1. gaseous TaCl5(AsH3)⁻, doublet, anion of: (arsine)pentachlorotantalum: ωB97X-D3(BJ) E_ZPE 0.845 eV